DFT results

Mg/Hf co-substituted GaN in the layered hexagonal phase, kept flat, with cation-site fractions of 16.7% and 16.7%, respectively, relaxed lattice parameters and positions (zero stress), one Ga32Mg8Hf8N48 SQS, no configurational averaging
functional: r2SCAN+rVV10
effective coordination number of Ga: 3.9
average bond length of Ga: 1.984 Å
effective coordination number of Mg: 4.5
average bond length of Mg: 2.111 Å
effective coordination number of Hf: 4.5
average bond length of Hf: 2.090 Å